N-decorated Σ3 (112)[1-10] coherent twin boundary of bcc W, interstitial, 1.36 solute atoms per nm² by r2SCAN + Landauer transport (remark: this method missed its lab check on pure metals' clean boundaries; the functionals differ widely on the added resistance; may not be converged) => additional specific resistance due to the solute 0.059 fΩ m², area-normalized resistance 1.05 fΩ m², mean probability of electron backscattering at the interface 46.9 %, area-normalised Landauer conductance, G/A 0.4452 ×10¹⁵ S/m²